MS-B86bl predicts that MnPt5 in Cmmm has a magnetic moment of 0.79 μB per atom. DFT-PBEsol gives MnCo3Ga4 in P4/mmm (+3% uniaxial strain along [001]) a magnetic moment of 0.31 μB per atom. LDA+U predicts that Sr2LaRu3O9 in P-3m1 has a magnetic moment of 0.21 μB per atom. vdW-DF2 predicts that Fe3Rh4Ge in P4/mmm (at 8 GPa) has a magnetic moment of 1.47 μB per atom. DFT-PBEsol gives Fe8Al in I4/mmm a magnetic moment of 1.72 μB per atom. DFT-r2SCAN predicts that CoNiAgIr in Pmm2 (+0.5% uniaxial strain along [010]) has a magnetic moment of 0.92 μB per atom. DFT-PBEsol predicts that Ni5As in Cmmm has a magnetic moment of 0.04 μB per atom. AM05 predicts that Cu2CrGaO4 in C2/m has a magnetic moment of 0.00 μB per atom.